Computed values

Task: estimate the HSE06+rVV10 on r²SCAN+rVV10 geometries result for one Hf atom on free-standing monolayer 1H-MoSe2 with O in place of one Se of the upper face (remark: not checked against measurements; the highest hop lies on one face, not in the crossing; leaving the opening costs more; at its deepest site the atom has taken the place of one Mo, which it pushed off; a lower state that displaces an atom of the sheet isn't counted).
Answer: through-sheet diffusion barrier from the deepest site 1.96 eV

Q: What does r²SCAN+rVV10 give for the reaction Mg-O + NH3 → Mg-NH2 + H-O of one molecule with one Mg-O bond in amorphous MgSiO3 (at one 1.88 Å bond picked for a low product, with the attacked Mg bonded to 4 O, and the leaving O to 1 Si and 2 Mg at angles of 118° and 119° to the bond, before the molecule comes) (remark: a learned potential made the glass)?
A: The attacked-Mg Bader charge is 1.68 e and the partial charge (Bader) on the leaving O is -1.63 e.

Task: estimate the HSE06 result for interstitial H near the Si<sub>2</sub>N<sub>2</sub>O/Si(001) interface (1.3 Å into Si from interface 2, 2 Si bonds at q = +1, 1 Si bonds at q = -1) (remark: one site in one model; this method missed its lab check).
Answer: disproportionation energy U_eff for 2 D^q → D^(q+1) + D^(q−1), q = 0 0.10 eV

Task: estimate the LDA result for a single quintuple layer of AlGaTe<sub>3</sub> in the α-In<sub>2</sub>Se<sub>3</sub> type with Te-Al-Te-Ga-Te atomic sheets from the bottom (reference: polar form with bottom tetrahedral metal, AbCaB configuration with both cations octahedral and the middle anion centred, at the polar form's lattice constant) (remark: not checked against measurements; rough, as the gap is nearly or fully closed; the gap closes away from the polar form, so it's sensitive to the k-mesh; the polar form is unstable).
Answer: energy relative to the polar phase -8.50 meV per 5-atom cell

Task: estimate the r²SCAN with semicore states result for a Ga atom (bonded to 4 O at 1.85 to 1.92 Å) in amorphous oxide with a metal composition of In:Ga:Zn = 1:3:2 (quenched sample no. 8, free of defects) (remark: such values missed their lab check; a learned potential made the glass).
Answer: NQCC C_Q for Ga-71 -18.0 MHz

Task: estimate the DD-r²SCAN result for a defect pair of N at the O position and the Li interstitial (N<sub>O</sub>–Li<sub>i</sub>) in B4 ZnO (energetically preferred configuration in each charge state) (remark: not checked against measurements).
Answer: V<sub>rel</sub> (q = 0) 5.5 Å3, rate of change of formation energy with (001) in-plane biaxial tensile strain at charge 0 -49 meV/%, dE_f/dε for uniaxial stress ∥ [100] (ε > 0 in tension, q = 0, min. over orientations) -16 meV/% and strain sensitivity of the defect formation energy under [100] uniaxial tensile stress, signed maximum over orientations (q = 0) -10 meV/%

Q: What does r2SCAN give for a Zn atom (bonded to 5 O; to 4 O without the defect; 3.74 Å from the defect) at interstitial H (charge -1; as H on metal; nearest metals Zn at 1.8 Å, In at 2.0 Å, In at 2.1 Å, Zn at 2.9 Å and Zn at 2.9 Å) in amorphous oxide of In and Zn in the atomic ratio 1:2 (remark: such values missed their lab check; a learned potential made the glass; usually not the lowest form at this charge; includes a lasting rearrangement of the glass)?
A: The ⁶⁷Zn quadrupolar coupling constant C_Q is -13.5 MHz and the η<sub>Q</sub> is 0.70.

Q: What does optB88-vdW//rev-vdW-DF2 give for the surface step Rh(CH<sub>2</sub>CHCH<sub>2</sub>)<sub>3</sub>* + O* → Rh(CH<sub>2</sub>CHCH<sub>2</sub>)<sub>2</sub>* + CH<sub>2</sub>CH(CH<sub>2</sub>)O* on the (100) face of rhodium (remark: this method puts whole depositions too far uphill; a bond is so stretched that an adsorbate may be little more than its pieces)?
A: The ΔE of reaction with adsorbates at infinite separation is -0.09 eV.